Simulation summary

Task: estimate the PBEsol+D3(BJ) result for Ba2BeN2 [I4/mmm].
Answer: min. optical phonon freq. at Γ (imag. as negative) 58.86 cm-1